According to mBEEF, Pd<sub>8</sub>Al (I4/mmm) has a N(E) within ~0.2 eV of E<sub>F</sub> of 1.011 states/eV per atom.
At the PBEsol+D3(BJ) level, ZnAl5 (Cmmm) (on the lattice of ZnGa5) shows a N(E) within ~0.2 eV of E<sub>F</sub> of 0.401 states/eV per atom.
At the LDA (VWN) level, La3ScPt4 (P4/mmm) (remark: doubtful) shows a N(E) within ~0.2 eV of E<sub>F</sub> of 0.750 states/eV per atom.
According to SCAN+rVV10, SrNiSn3 (I4mm) has a N(E) within ~0.2 eV of E<sub>F</sub> of 0.337 states/eV per atom.
According to WC, TaPt4Ni4 (I4/mmm) has a N(E) within ~0.2 eV of E<sub>F</sub> of 1.166 states/eV per atom, a spin polarisation near the Fermi level of -22.55 % and a largest on-site spin moment of 0.197 μB.
At the GGA-PBEsol level, PtPd<sub>3</sub>Ni<sub>4</sub> (I4/mmm) shows a N(E) within ~0.2 eV of E<sub>F</sub> of 1.556 states/eV per atom and a spin polarisation near the Fermi level of -68.33 %.
At the AM05 level, NaCl-type LaS shows a N(E) within ~0.2 eV of E<sub>F</sub> of 0.555 states/eV per atom, a mean magnitude of the group velocity on the Fermi surface of 7.222 10⁵ m/s, a shear modulus (VRH average) of 43.37 GPa, a Hill Young's modulus E<sub>H</sub> of 111.7 GPa, a second-order elastic constant C<sub>11</sub> of 215.3 GPa and a second-order elastic constant C<sub>12</sub> of 24.19 GPa.
According to r²SCAN, Nb2InO6 (C2/m) has a N(E) within ~0.2 eV of E<sub>F</sub> of 0.343 states/eV per atom.
According to DFT-LDA, V5Ta (P-62m) has a N(E) within ~0.2 eV of E<sub>F</sub> of 1.655 states/eV per atom.
At the HISS+SOC level, Zr2Nb2Ge3 (C2/m) (+2.25% biaxial strain in the (001) plane) shows a N(E) within ~0.2 eV of E<sub>F</sub> of 0.314 states/eV per atom.
According to r²SCAN, MnGaAl (P4<sub>2</sub>/mmc) has a N(E) within ~0.2 eV of E<sub>F</sub> of 0.407 states/eV per atom, a spin polarisation near the Fermi level of -13.74 %, a shear modulus (VRH average) of 64.78 GPa, a Hill Young's modulus E<sub>H</sub> of 158.4 GPa, a second-order elastic constant C<sub>11</sub> of 219.3 GPa and a second-order elastic constant C<sub>12</sub> of -10.30 GPa.
At the r2SCAN+rVV10 level, MnPdP (P4/nmm) (on the lattice of MnNiP) shows a N(E) within ~0.2 eV of E<sub>F</sub> of 0.601 states/eV per atom, a spin polarisation near the Fermi level of -4.70 % and a largest on-site spin moment of 3.509 μB.
At the r²SCAN level, Ge3Pb3C4 (R3m) shows a N(E) within ~0.2 eV of E<sub>F</sub> of 0.307 states/eV per atom.
According to SCAN, In<sub>3</sub>Al<sub>2</sub>N<sub>4</sub>As (Imm2) (+1.6% biaxial strain in the (001) plane) has a N(E) within ~0.2 eV of E<sub>F</sub> of 0.081 states/eV per atom.
According to DFT-LDA, NiAs-type PdTe has a N(E) within ~0.2 eV of E<sub>F</sub> of 0.528 states/eV per atom and a mean magnitude of the group velocity on the Fermi surface of 5.723 10⁵ m/s.
At the DFT-LDA level, ScTaS4 (P2/m) (+0.8% biaxial strain in the (100) plane) shows a N(E) within ~0.2 eV of E<sub>F</sub> of 0.115 states/eV per atom, an E<sub>strained</sub> − E<sub>unstrained</sub> of 1.283 meV atom⁻¹ and an average in-plane normal stress (+ tensile, − compressive) of 1.329 GPa.
At the r²SCAN level, Zr2NiPd (Pmc21) shows a N(E) within ~0.2 eV of E<sub>F</sub> of 0.816 states/eV per atom.
At the HSE level, Pd<sub>5</sub>ZnSb (P4/mmm) (remark: doubtful) shows a N(E) within ~0.2 eV of E<sub>F</sub> of 0.243 states/eV per atom.
At the SCAN level, MgHfPd2 (Fm-3m) shows a N(E) within ~0.2 eV of E<sub>F</sub> of 0.508 states/eV per atom and a mean magnitude of the group velocity on the Fermi surface of 6.702 10⁵ m/s.
At the WC level, Mo<sub>3</sub>PtB<sub>4</sub> (Pmmm) (+1.5% uniaxial strain along [100], other dimensions held) shows a N(E) within ~0.2 eV of E<sub>F</sub> of 0.495 states/eV per atom.
At the GGA-PBEsol level, Pt7Ag (Fm-3m) shows a N(E) within ~0.2 eV of E<sub>F</sub> of 1.313 states/eV per atom, a shear modulus (VRH average) of 82.16 GPa, a Hill Young's modulus E<sub>H</sub> of 223.4 GPa, a second-order elastic constant C<sub>11</sub> of 347.0 GPa, a second-order elastic constant C<sub>12</sub> of 225.3 GPa and a second-order elastic constant C<sub>44</sub> of 100.5 GPa.
According to r2SCAN+SOC, Ta<sub>2</sub>Si (I4/mcm) (-0.8% uniaxial strain along [100]) has a N(E) within ~0.2 eV of E<sub>F</sub> of 0.402 states/eV per atom.
According to r²SCAN, BaScB2O6 (R-3) (-2% uniaxial strain along [1-100]) has a N(E) within ~0.2 eV of E<sub>F</sub> of 0.493 states/eV per atom, an E<sub>strained</sub> − E<sub>unstrained</sub> of 2.408 meV atom⁻¹ and a σ<sub>uniaxial</sub> (tensile > 0) of -2.680 GPa.
At the WC level, PdSn (Pnma) shows a N(E) within ~0.2 eV of E<sub>F</sub> of 0.249 states/eV per atom.